First-principles data

- ordered Rb0.5Li0.5HBrCl (C2), C2 order with 44% unlike pairs: DFT-PBEsol energy difference ΔE with respect to the C2 arrangement having 67% dissimilar-atom pairs 2.311 meV atom⁻¹